Crystal, Functional, Remark, Number of Bader electrons gained by the electrode per interface area [per nm²]
a stack of amorphous Al2O3 between TaN(001) electrodes with 4.8 more O per nm², r2SCAN meta-GGA, one small model of the interface, -5.35
stack of monoclinic HfO2(001) between TaC(001) electrodes, r2SCAN meta-GGA, one small model of the interface, -1.00
a stack of amorphous ZrO2 between TiN(001) electrodes with 5.2 more O per nm², LAK, one small model of the interface, -5.61
TiN(001)/a-Ta₂O₅/TiN(001) stack, HSE06 hybrid DFT, one small model of the interface, -1.51
"MIM capacitor stack with an amorphous Al₂O₃ dielectric, Mo(110) electrodes and 6.2 added O atoms per nm²", r2SCAN meta-GGA, one small model of the interface, -7.59
stack of monoclinic HfO2(001) between TaN(001) electrodes, HSE06 hybrid DFT, one small model of the interface, -1.43
a stack of amorphous HfO2 between W(110) electrodes, r2SCAN meta-GGA, one small model of the interface, -1.79